Computed values

## BaSrMgTe3 (space group Cmcm)
r2SCAN+D3(BJ)-ATM results
remark: doubtful: it includes the strain energy of another functional's geometry
E_form: -1.70 eV/atom